Computed values

* Zr<sub>2</sub>TiRh<sub>2</sub>In<sub>3</sub> (space group Amm2, No. 38): r2SCAN spectral width of the indefinite-permittivity range 0.00 eV, average interband contribution to Im(ε) in the 800–2500 nm range 44
* Ta<sub>6</sub>CrRu (space group I4/mmm, No. 139): r2SCAN volume 16.6 A^3/atom
* Li<sub>2</sub>LaPuSe<sub>4</sub> (space group P2/m, No. 10): r2SCAN+rVV10 selenium 4p occupation number per atom 4.7, occupied Se 4p band center relative to the valence band maximum -2.39 eV
* Rb<sub>2</sub>MgTlSb<sub>2</sub> (space group Ibam, No. 72): r2SCAN+rVV10 rubidium 4p occupation number per atom 6.0, mean energy of the filled rubidium 4p states measured from the Fermi level -12.50 eV, thallium 6s occupation number per atom 1.6, mean energy of the filled thallium 6s states measured from the Fermi level -5.93 eV, thallium 6p occupation number per atom 1.7, antimony 5s occupation number per atom 1.7
* TlPbGeCl<sub>5</sub> (space group C2/c, No. 15): r2SCAN+rVV10 magnitude of C<sub>Q</sub>(Ge) 36.4 MHz, highest ν<sub>NQR</sub>(Ge) 5.96 MHz
* CrV(PO<sub>4</sub>)<sub>2</sub>F<sub>2</sub> (space group P-1, No. 2): HSE06 computed direct band gap 1.75 eV
* C<sub>10</sub>H<sub>5</sub>F<sub>5</sub>Fe (space group P2<sub>1</sub>/m, No. 11): r2SCAN+rVV10 (remark: elastically unstable) stiffness matrix element C<sub>44</sub> 5.4 GPa, stiffness matrix element C<sub>55</sub> 3.5 GPa, stiffness matrix element C<sub>66</sub> -2.1 GPa, stiffness matrix element C<sub>15</sub> 1.0 GPa, stiffness matrix element C<sub>25</sub> -2.0 GPa, stiffness matrix element C<sub>35</sub> -0.1 GPa
* Cs<sub>4</sub>TlI<sub>5</sub> (space group I4, No. 79): r2SCAN+rVV10 minimum thallium–iodine bond distance d<sub>min</sub> 3.46 Å, minimum cesium–iodine bond distance d<sub>min</sub> 3.75 Å
* Sr3TiGe2O9 (space group P-3m1): r2SCAN oxygen 2p occupation number per atom 5.1, occupied O 2p band center relative to the valence band maximum -2.39 eV
* Li3MnPtO6 (space group C2): r2SCAN ħω_p 0.56 eV, RMS Fermi velocity 1.04 ×10⁵ m/s, ρ<sub>0λ</sub> product 169 ×10⁻¹⁶ Ω m², minimum plasma energy ħω_p 0.51 eV, largest principal plasma frequency 0.65 eV, ρλ product along the best axis 130 ×10⁻¹⁶ Ω m²
* C<sub>26</sub>H<sub>32</sub>B<sub>2</sub>N<sub>2</sub>P<sub>2</sub> (space group P-1, No. 2): r2SCAN+rVV10 electron mass 25° off the [1−10] direction 2.6 mₑ, electron mass 10° off the [110] direction 4.6 mₑ, m<sub>e</sub>* at 13° from the ab-plane normal 6.6 mₑ
* Mg<sub>5</sub>Ag<sub>5</sub>Zn<sub>2</sub> (space group R-3m, No. 166): r2SCAN ΔE<sub>f</sub> -0.13 eV per atom
* Rb<sub>2</sub>KTlF<sub>6</sub> (space group C2/m, No. 12): r2SCAN minimum thallium–fluorine bond distance d<sub>min</sub> 2.17 Å, minimum potassium–fluorine bond distance d<sub>min</sub> 2.55 Å, minimum rubidium–fluorine bond distance d<sub>min</sub> 2.80 Å
* InTiSe<sub>2</sub> (space group R3m, No. 160): r2SCAN indium 5s occupation number per atom 1.6, mean energy of the filled indium 5s states measured from the Fermi level -4.22 eV, indium 5p occupation number per atom 1.3, titanium 3d occupation number per atom 2.8, mean energy of the filled titanium 3d states measured from the Fermi level -3.00 eV, selenium 4p occupation number per atom 4.5
* NaTm(SeO<sub>4</sub>)<sub>2</sub> (space group P-1, No. 2): r2SCAN hole effective mass at 5° from the normal to the ab plane 2.9 mₑ, hole mass m<sub>h</sub> at 39° off the b-axis 5.6 mₑ
* TiVCo (space group Amm2): r2SCAN nearest-neighbour Co–Co distance 2.33 Å, minimum vanadium–cobalt bond distance d<sub>min</sub> 2.33 Å, minimum titanium–cobalt bond distance d<sub>min</sub> 2.72 Å, nearest-neighbour Ti–Ti distance 2.74 Å